Computed values

Au<sub>4</sub>Ag<sub>7</sub>Sb (C2/m), neutral Ag vacancy (V<sub>Ag</sub>) (site 1 of 4), 36-site supercell by HSE06 -> average DOS within approximately ±0.4 eV of the Fermi level 0.223 states/eV per atom
Sr4Mg3 (Cmmm), In substituting for Mg, 1 in 12 by r2SCAN -> average DOS within approximately ±0.4 eV of the Fermi level 1.000 states/eV per atom
Sr2TaRuO6 (Fm-3m), Bi substituting for Ta, 1 in 4 by r2SCAN-L -> average DOS within approximately ±0.4 eV of the Fermi level 0.261 states/eV per atom, near-E<sub>F</sub> spin polarization -71.70 %, net spin magnetisation per cell 5.973 Bohr magnetons, maximum local spin moment 1.268 Bohr magnetons
LiTcF6 (Fm-3m) by PBEsol -> average DOS within approximately ±0.4 eV of the Fermi level 0.997 states/eV per atom